Computed values

monoclinic CaGa4O7 (#15), Rh substitutional on Ga (site 2 of 2), 1 in 8
functional: HSE06
calculated gap between filled and empty levels: 2.463 eV

monoclinic In4GaAl2N7 (#8), Hg substitutional on In (site 1 of 4), 1 in 8
functional: r2SCAN
remark: doubtful
net spin moment of the cell: 0.333 μB
largest spin moment on one atom: 0.105 μB